- Fe2CoNi in P2/m, monoclinic: r²SCAN modulus of rigidity 89 GPa, E 231 GPa
- Lu3YO6 in Ia-3, cubic, temperature: 300: r²SCAN κ_L along the highest-κ direction at room temperature (r2SCAN, BTE) 12.72 W/m-K, directionally averaged lattice thermal conductivity κ_l at room temperature for a monoisotopic composition (Peierls–Boltzmann equation, r2SCAN) 12.76 W/m-K, four-phonon contribution to the total scattering rate of heat-carrying phonons at room temperature (BTE, r2SCAN) 2.0 %, r2SCAN BTE mean free path Λ_50 at 50% thermal conductivity accumulation at room temperature 135.3 nm, aa component of the lattice thermal conductivity tensor at room temperature (BTE with r2SCAN force constants) 12.72 W/m-K, lattice thermal cond. κ_latt ∥ b (T = 300 K, r2SCAN, Boltzmann eq.) 12.72 W/m-K
- NbMn2Co4Al in P4/mmm, tetragonal: phonons alone in PBEsol, with the spins held in order, at 300 K intrinsic (phonon-limited) resistivity ρ at room temperature 23.02 micro-ohm cm
- LiMo3N4 in R3m: r²SCAN modulus of rigidity 131 GPa, E 332 GPa
- LiVAu6 in Fm-3m, cubic: r²SCAN maximum local magnetic moment 2.65 μ_B, saturation magnetic polarisation J_s 0.30 T, absolute value of the spin polarization at E_F 9 %, FM stabilisation energy against the most favourable competing order 134 meV per magnetic atom
- HfZrO4 in Cmmm: PBE0 volume per atom 12.7 Å³/atom
- Na3TlF6 in R3, rhombohedral: r2SCAN+rVV10 net magnetic moment μ 0.00 μB/atom
- MoO(PO4) in Cc: r2SCAN+U density 3.96 g/cm³, formation energy ΔE_cp relative to the most competing phases 6 meV atom⁻¹ [experimental value: MoO(PO4) (P4/n): density = 4.19 g/cm³ (single crystal, X-ray density, X-ray diffraction)]